C₃N₆Y₂ [C2/m] | GGA-PBEsol | bulk modulus K 109 GPa
S₄Se₂Sn₃ [C2/m] | PET-MAD-S 1.6+D3(BJ) (machine-learned potential) | bulk modulus K 37 GPa
AlAs₂Ti₆ [P-62m] | HSE | bulk modulus K 140 GPa
HgMg₃Te₄ [P-43m] | GGA-PBEsol | bulk modulus K 38 GPa
Ge₄HfNi₄Zr₃ [Pm] | PET-OMat-S (machine-learned potential) | bulk modulus K 149 GPa
Ga₂Ir₂MgSc [P-3m1] | GGA-PBEsol | bulk modulus K 130 GPa
Ru6GaGe [P-6m2] | PET-OMAD-S (machine-learned potential) (remark: doubtful: the cell is unstable against strain in DFT) | bulk modulus K 276 GPa
L12 AlPt₃ | r²SCAN | bulk modulus K 248 GPa